Calculated properties

Calculations on the reaction MoO2Cl2 → MoO2Cl* + Cl* on H/Ru(0001) (θ = 1 ML, fcc hollows) (cell footprint 1.01 nm²) with optB88-vdW//r2SCAN+rVV10 (remark: r2SCAN+rVV10 missed its lab check on barriers; a lower path may exist) yield an activation barrier (from the adsorbed state) of 1.07 eV and a transition-state energy (relative to the separated reactants) of 0.57 eV.

With PBEsol + a wind-force scattering model, we obtain for the migration of a lattice Zr atom into a neighboring V_Zr site in hexagonal Al3Zr4 [P6/mmm] (2.8 Å hop from the Zr 2e site to a symmetry-equivalent site, Δr = (0, 0, -0.52) in fractional coordinates) (remark: the same calculation in r2SCAN missed its lab check; the scattering model may not suit this case; not relaxed in its magnetic state; its sign is often wrong in transition metals) an electron-wind coefficient K, the wind's effective charge times the resistivity (negative if pushed along the electron flow) (current along the jump) of -155 μΩ cm.

With DFT (LDA), we obtain for perovskite SrTiO3 ((111) film at -0.5% biaxial strain, space group P-1, pseudocubic axes a ≤ b ≤ c) (remark: the same calculation in PBEsol on the r2SCAN+rVV10 structure missed its lab check) an optical permittivity along a of 6.33, an optical permittivity along b of 6.31 and an optical permittivity along c of 6.36.

With rev-vdW-DF2, we obtain for CH2CH adsorbed on the (110) facet of Mo3Si with Si as the terminating layer a shortest bond from adsorbate C to surface Si of 1.87 Å, a shortest bond from adsorbate C to surface Mo of 2.42 Å, a longest C-H bond length within the adsorbate of 1.10 Å and a C-C bond length within the adsorbate of 1.39 Å.